Calculated properties

Within r2SCAN meta-GGA, tetragonal Ru4PtGa5 in P4/mmm, No. 123 is found to have a net magnetization of 0.0 μB per atom.